Calculated properties

When I41/amd YSi2(001) on P63/mmc MoS2(0001) is calculated with r2SCAN+rVV10 (remark: this method failed a lab check: work of separation), the work of separation per unit area is 0.347 J/m^2. We ran DFT (r2SCAN) on ZrNiGe (space group Pnma) and found that its bulk elastic modulus is 163 GPa. We ran r2SCAN+rVV10 on the (213) surface of Cu3GeTe4 (space group I-42m) and found that its surface energy σ is 0.61 J/m^2. When HfSi on GaAs(001) is calculated with r2SCAN with HSE06 band edges (remark: this method failed a lab check: a barrier's change between two contacts on one III–V crystal; this method failed a lab check: a barrier's change between two nitrides or other such compounds on Si or Ge), the φBn is 0.568 eV and the φBp is 0.657 eV. We ran r2SCAN+rVV10 on Im-3m Li(110) on Pm-3m YPd3(111) and found that its work of separation per unit area is 2.01 J/m^2, its shortest interatomic distance across the interface is 2.39 Å and its contact potential difference Φ(Li) − Φ(YPd3) is -0.906 eV. We ran DFT (r2SCAN) on PrCuAl3 (space group I4mm) and found that its work of adhesion at the interface with Al(111) calculated with the r2SCAN functional is 1.88 J/m^2. We ran r2SCAN+rVV10 on Sb(0001)/BiGaO3(001) and found that its shortest interatomic distance across the interface is 2.69 Å and its interface dipole is -0.160 eV. When InGa3N4(010) [wurtzite (11-20)]/Cu2ZnSnS4(100) is calculated with r2SCAN+rVV10 with HSE06 band edges, the valence band step from Cu2ZnSnS4 to InGa3N4 is -1.08 eV and the conduction band step from Cu2ZnSnS4 to InGa3N4 is -0.224 eV. We ran r2SCAN+rVV10 with HSE06 band edges on P42/mnm IrO2(110) on P63mc AlN(10-10) (remark: this method failed a lab check: a barrier's change between two metals on one substrate) and found that its φBn is 3.69 eV and its φBp is 1.96 eV. We ran r2SCAN+rVV10 with HSE06 band edges on SnF4(001)/Ga2AsP(001) [zincblende (100)] and found that its valence band step from Ga2AsP to SnF4 is -6.07 eV and its conduction band step from Ga2AsP to SnF4 is -2.29 eV. We ran r2SCAN+rVV10 on P4/mbm V3B2(100) on C2/c SrGa4O7(100) (remark: this method failed a lab check: work of separation) and found that its work of separation per unit area is 3.37 J/m^2. When Ti3InN(110)/WS2(0001) is calculated with r2SCAN+rVV10, the shortest interatomic distance across the interface is 2.32 Å and the interface dipole is -1.04 eV. We ran r2SCAN+rVV10 with HSE06 band edges on Ni(111) on rhombohedral trifluoride-structured AlF3(11−20) and found that its φBn is 1.89 eV. When MnS(100)/SrCl2(110) is calculated with r2SCAN+rVV10, the work of separation per unit area is 0.493 J/m^2, the shortest interatomic distance across the interface is 2.71 Å and the interface dipole is 0.782 eV. We ran r2SCAN+rVV10 with HSE06 band edges on the VP(10-10)/ZnSnSb2(100) interface (remark: this method failed a lab check: a barrier's change between two metals on one substrate) and found that its φBn is 0.264 eV and its φBp is 0.0984 eV. When InF3(01-12)/ZnSe(110) is calculated with r2SCAN+rVV10 with HSE06 band edges, the valence band step from ZnSe to InF3 is -4.62 eV and the conduction band step from ZnSe to InF3 is -0.521 eV. When AgGaTe2(101)/hexagonal MoTe2(0001) is calculated with r2SCAN+rVV10 with HSE06 band edges, the valence band step from MoTe2 to AgGaTe2 is 0.112 eV and the conduction band step from MoTe2 to AgGaTe2 is -0.0377 eV. When LuPO4(100)/TiO2(110) [P42/mnm] is calculated with r2SCAN+rVV10, the work of separation per unit area is 0.440 J/m^2, the shortest interatomic distance across the interface is 2.24 Å and the interface dipole is -0.310 eV. We ran r2SCAN+rVV10 with HSE06 band edges on SnS(100)/GaAs(110) and found that its valence band step from GaAs to SnS is 0.166 eV and its conduction band step from GaAs to SnS is 0.0888 eV. When TiNiSn(110)/SrIn2P2(10-10) is calculated with r2SCAN+rVV10 with HSE06 band edges, the valence band step from SrIn2P2 to TiNiSn is -0.446 eV and the conduction band step from SrIn2P2 to TiNiSn is -0.853 eV. We ran HSE06 with r2SCAN's spin-orbit shift on 1L-MoS2/1L-CdPSe3 and found that its calculated bandgap of CdPSe3 is 2.37 eV and its calculated bandgap of MoS2 is 2.07 eV. When Li(100)/HfH2(112), lattice match 4 is calculated with r2SCAN+rVV10, the work of separation per unit area is 1.62 J/m^2, the shortest interatomic distance across the interface is 1.82 Å and the contact potential difference Φ(Li) − Φ(HfH2) is -0.330 eV. We ran r2SCAN+rVV10 with HSE06 band edges on ZnSe(110)/SrTiO3(110) and found that its valence band step from SrTiO3 to ZnSe is 2.57 eV and its conduction band step from SrTiO3 to ZnSe is 1.58 eV. When MnPS3(001)/SrMg2As2(0001) is calculated with r2SCAN+rVV10, the work of separation per unit area is 0.308 J/m^2, the shortest interatomic distance across the interface is 2.91 Å and the interface dipole is -0.0318 eV.